First-principles data

With DFT-r2SCAN, we obtain for calcium ferrate(IV) [Pnma, No. 62] a density of 4.53 g cm⁻³, a formation energy ΔE$_{cp}$ relative to the most competing phases of -27 meV atom⁻¹ and an atomisation energy per atom of 5.33 eV per atom.

Calculations on C1 O2 Zr2 [P$\bar{3}$m1, No. 164] with r2SCAN+rVV10 yield a density of 6.30 g cm⁻³, a formation energy ΔE$_{cp}$ relative to the most competing phases of 136 meV atom⁻¹ and an atomisation energy per atom of 7.63 eV per atom.

Calculations on Hf1 Sn3 [Pm$\bar{3}$m, No. 221] with DFT-r2SCAN yield a density of 9.32 g cm⁻³, a formation energy ΔE$_{cp}$ relative to the most competing phases of 348 meV atom⁻¹, an atomisation energy per atom of 3.89 eV per atom and a density of states at the Fermi energy of 0.68 per eV per atom.

With DFT-r2SCAN, we obtain for Fe4NiPd3 [I4/mmm] a density of 9.51 g cm⁻³, a formation energy ΔE$_{cp}$ relative to the most competing phases of 35 meV atom⁻¹, an atomisation energy per atom of 4.54 eV per atom and a density of states at the Fermi energy of 0.61 per eV per atom.

With r2SCAN+rVV10, we obtain for RuWO5 [C2/m] a density of 6.12 g cm⁻³, a formation energy ΔE$_{cp}$ relative to the most competing phases of 347 meV atom⁻¹, an atomisation energy per atom of 5.71 eV per atom and a density of states at the Fermi energy of 0.08 per eV per atom.

Calculations on Cu1 F7 Sr1 Zn1 [Imma, No. 74] with DFT-r2SCAN yield a density of 4.22 g cm⁻³, a formation energy ΔE$_{cp}$ relative to the most competing phases of 14 meV atom⁻¹ and an atomisation energy per atom of 4.03 eV per atom.

With DFT-r2SCAN, we obtain for Si3 Ti1 [P$\bar{1}$, No. 2] a density of 3.56 g cm⁻³, a formation energy ΔE$_{cp}$ relative to the most competing phases of 65 meV atom⁻¹, an atomisation energy per atom of 5.02 eV per atom and a density of states at the Fermi energy of 0.22 per eV per atom.

Calculations on La1 Mn1 O6 Sb1 Sr1 [Pc, No. 7] with r2SCAN+U yield a density of 6.25 g cm⁻³ and a formation energy ΔE$_{cp}$ relative to the most competing phases of -23 meV atom⁻¹.

Calculations on N2 Ti1 Y2 [Cm, No. 8] with DFT-r2SCAN yield a density of 5.36 g cm⁻³, a formation energy ΔE$_{cp}$ relative to the most competing phases of 31 meV atom⁻¹, an atomisation energy per atom of 6.08 eV per atom and a density of states at the Fermi energy of 0.26 per eV per atom.

With r2SCAN+U, we obtain for Ga2 Ge1 O5 [Pmmn, No. 59] a density of 5.71 g cm⁻³. Experiment gives Ga2 Ge1 O5 (Pnnm) a density of 4.98 g/cm³.

Calculations on Bi3 Sb1 Tl4 [P$\bar{4}$3m, No. 215] with r2SCAN+rVV10 yield a density of 8.26 g cm⁻³, a formation energy ΔE$_{cp}$ relative to the most competing phases of 218 meV atom⁻¹, an atomisation energy per atom of 2.29 eV per atom and a density of states at the Fermi energy of 0.17 per eV per atom.

With r2SCAN+rVV10, we obtain for As3 Sc1 Se6 [Cm, No. 8] a density of 5.06 g cm⁻³, a formation energy ΔE$_{cp}$ relative to the most competing phases of 13 meV atom⁻¹ and an atomisation energy per atom of 3.54 eV per atom.

With DFT-r2SCAN, we obtain for alpha-manganese bismuth a density of 9.01 g cm⁻³, a formation energy ΔE$_{cp}$ relative to the most competing phases of -45 meV atom⁻¹, an atomisation energy per atom of 2.80 eV per atom and a density of states at the Fermi energy of 0.38 per eV per atom. In the lab, it shows a density of 9040 kg/m³ (NiAs type).

Calculations on Ru2P2S [P-3m1] with r2SCAN+rVV10 yield a density of 6.53 g cm⁻³, a formation energy ΔE$_{cp}$ relative to the most competing phases of 360 meV atom⁻¹, an atomisation energy per atom of 5.08 eV per atom and a density of states at the Fermi energy of 0.06 per eV per atom.

Calculations on As1 F6 N1 O6 Zr2 [I4$_{1}$md, No. 109] with DFT-r2SCAN yield a density of 2.18 g cm⁻³ and an atomisation energy per atom of 5.05 eV per atom.

Calculations on Au1 Zr1 [P4/nmm, No. 129] (no spin) with DFT-r2SCAN yield a density of 12.01 g cm⁻³, an atomisation energy per atom of 5.16 eV per atom and a density of states at the Fermi energy of 0.517 per eV per atom.

Calculations on As1 S5 Y1 Zr1 [P2$_{1}$, No. 4] with r2SCAN+rVV10 yield a density of 4.25 g cm⁻³ and a formation energy ΔE$_{cp}$ relative to the most competing phases of 58 meV atom⁻¹.

With r2SCAN+U, we obtain for CuFeHf2O6 [P21/c] a density of 7.77 g cm⁻³ and a formation energy ΔE$_{cp}$ relative to the most competing phases of 49 meV atom⁻¹.

Calculations on F2 Se1 W1 [P31m, No. 157] with r2SCAN+U+rVV10 yield a density of 6.96 g cm⁻³ and a formation energy ΔE$_{cp}$ relative to the most competing phases of 49 meV atom⁻¹.

With r2SCAN+rVV10, we obtain for Al1 O3 Sb1 [Pcca, No. 54] a density of 5.18 g cm⁻³ and an atomisation energy per atom of 5.34 eV per atom.

With r2SCAN+rVV10, we obtain for As1 F8 Sc1 [P2$_{1}$/c, No. 14] a density of 3.07 g cm⁻³, a formation energy ΔE$_{cp}$ relative to the most competing phases of -3 meV atom⁻¹ and an atomisation energy per atom of 4.50 eV per atom.

With DFT-r2SCAN, we obtain for Si8B12P [P-1] (no spin) a density of 2.43 g cm⁻³ and an atomisation energy per atom of 5.53 eV per atom.

Calculations on Co1 Rh2 Zr1 [Cmcm, No. 63] with DFT-r2SCAN yield a density of 9.94 g cm⁻³, a formation energy ΔE$_{cp}$ relative to the most competing phases of 93 meV atom⁻¹, an atomisation energy per atom of 5.85 eV per atom and a density of states at the Fermi energy of 0.56 per eV per atom.

Calculations on Be3 In2 O4 [P$\bar{4}$2$_{1}$m, No. 113] with DFT-r2SCAN yield a density of 4.93 g cm⁻³, a formation energy ΔE$_{cp}$ relative to the most competing phases of 54 meV atom⁻¹, an atomisation energy per atom of 5.34 eV per atom and a density of states at the Fermi energy of 0.06 per eV per atom.

Calculations on Si3 Ti2 Y2 [C2/c, No. 15] with DFT-r2SCAN yield a density of 4.48 g cm⁻³, a formation energy ΔE$_{cp}$ relative to the most competing phases of 91 meV atom⁻¹, an atomisation energy per atom of 5.27 eV per atom and a density of states at the Fermi energy of 0.65 per eV per atom.

Calculations on Bi1 In3 Te6 [P2$_{1}$/m, No. 11] with r2SCAN+rVV10 yield a density of 5.95 g cm⁻³, a formation energy ΔE$_{cp}$ relative to the most competing phases of 28 meV atom⁻¹ and an atomisation energy per atom of 2.90 eV per atom.

Calculations on Ir1 O7 Ta2 [Pnna, No. 52] with r2SCAN+rVV10 yield a density of 9.62 g cm⁻³, a formation energy ΔE$_{cp}$ relative to the most competing phases of 92 meV atom⁻¹ and an atomisation energy per atom of 6.82 eV per atom.

With DFT-r2SCAN, we obtain for Ag1 N1 O4 Rb2 [Pca2$_{1}$, No. 29] a density of 3.96 g cm⁻³, a formation energy ΔE$_{cp}$ relative to the most competing phases of 53 meV atom⁻¹ and an atomisation energy per atom of 3.47 eV per atom.

Calculations on Bi5 Ga2 Ge3 [Pm, No. 6] with r2SCAN+rVV10 yield a density of 8.09 g cm⁻³, a formation energy ΔE$_{cp}$ relative to the most competing phases of 52 meV atom⁻¹ and a density of states at the Fermi energy of 0.20 per eV per atom.

Calculations on Al2 Nb1 O5 [P$\bar{1}$, No. 2] with DFT-r2SCAN yield a density of 4.17 g cm⁻³, a formation energy ΔE$_{cp}$ relative to the most competing phases of 75 meV atom⁻¹ and an atomisation energy per atom of 6.52 eV per atom.

Calculations on Mg3 Sc1 Si8 W6 [P1, No. 1] with DFT-PBEsol yield a density of 8.75 g cm⁻³, a formation energy ΔE$_{cp}$ relative to the most competing phases of 96 meV atom⁻¹ and a density of states at the Fermi energy of 0.35 per eV per atom.

With r2SCAN+U, we obtain for Ag1 Cu1 O4 Rh1 Ti1 [C2/m, No. 12] a density of 6.99 g cm⁻³, a formation energy ΔE$_{cp}$ relative to the most competing phases of 95 meV atom⁻¹ and a density of states at the Fermi energy of 0.20 per eV per atom.